First-principles data

InGa₃AlSbAs₄ in Cm, #8 / TPSS (remark: doubtful: it includes the strain energy of another functional's geometry) / formation energy from the elements: -0.3 eV atom⁻¹